Computed values

Crystal	Method	Remark	Adsorption energy (negative if bound) [eV]	Formation energy (against CH4(g), HF(g) and H2(g)) [eV]
CH3F adsorbed on N-terminated ε-TaN(10-11)	optB88-vdW//rev-vdW-DF2	the same calculation in rev-vdW-DF2 missed its lab check	-0.90	0.17